First-principles data

1. one Mg atom on a freestanding ML h-BN membrane with a tetra-vacancy (N site and its three nearest-neighbour sites empty), at its landing site: r2SCAN+rVV10 atoms-in-molecules (AIM) charge on Mg 1.76 e, Hirshfeld spin moment of Mg 0.00 μ_B, net magnetic moment (spin) 4 μ_B, nearest-neighbour Mg–N distance 2.15 Å
2. interstitial Mg in amorphous MgSiO3, charge state q = +2, arithmetic mean over cells: DFT (r2SCAN) (remark: a learned potential made the glass) Q_Bader(Mg) at the saddle point of the migration path 1.77 e, total spin moment at the transition state (TS) of the hop 0 μ_B, shortest interatomic distance to Mg at the migration transition state 1.93 Å, distortion energy of the amorphous matrix at the saddle point for migration 3.65 eV
3. pristine cobalt (0001) substrate, Mg atom (in C5H5Mg; bonded to 5 C, and to 3 Co of the surface) of reacted MgCp2 (split into C5H5Mg (on Co) and C5H5 (on Co)), areal coverage of 1.19 per square nanometer: r2SCAN on r2SCAN+rVV10 geometries (remark: other products may be lower) atoms-in-molecules (AIM) charge on Mg in the ground state 1.53 e, final-state Bader charge of Mg, including the core-hole charge 1.18 e, adsorbate's uptake of Bader electrons in response to core ionisation (overstates the charge transfer) 1.30
4. Mg_i in CDO (SiCOH), CH3/Si = 2/3, charge state +1, averaged over the lowest-energy site in each cell: DFT (r2SCAN) (remark: the glass is a bond-switching model) atoms-in-molecules (AIM) charge on Mg 1.11 e, net magnetic moment (spin) 1 μ_B
5. α-quartz silica in P3221, trigonal, hydrogen-magnesium pair (H_{i}–Mg_{Si}), charge -1, atom: Mg with 4 O at 1.84 to 2.07 Å, part of the defect: DFT (r2SCAN) QTAIM atomic charge of Mg in the ground state 1.67 e
6. gaseous bis(ethylcyclopentadienyl)magnesium (Mg(EtCp)2), Mg atom (bonded to 10 C), isolated molecule: r2SCAN on r2SCAN+rVV10 geometries atoms-in-molecules (AIM) charge on Mg in the ground state 1.65 e, final-state Bader charge of Mg, including the core-hole charge 2.08 e
7. CuAl2 (copper dialuminide) in I4/mcm, tetragonal, vacancy-mediated magnesium diffusion, substitutional on the Al site, paired with V_Al: DFT (r2SCAN) Bader charge on Mg at the saddle point 1.58 e, Mg magnetic moment at the saddle point 0.0 μ_B, saddle-point relaxation volume -1.8 Å3, minimum Mg-Cu distance at the transition state 2.62 Å, minimum Mg-Al distance at the transition state 2.87 Å
8. Al (aluminum) in Fm-3m, cubic, decohesion at a (111) layer of magnesium atoms substituting for aluminum, Γ_Mg = 3.63 nm⁻² (1 per 4 primitive 2D cells), cell charge q = 0, cleavage between atomic planes spaced by 2.30 Å, pre-cleavage state with Mg in the host: DFT (r2SCAN) partial charge on magnesium from Bader analysis 1.50 e, shortest Mg-Al interatomic distance 2.82 Å, expansion perpendicular to the sheet 0.11 Å